Computed values

We ran r2SCAN+D3(BJ) on tetragonal Mg₃Zn₂Te₅ (I-4m2) (uniaxially strained by +2.25% along [001]) and found that its calculated minimum direct band gap is 2.212 eV.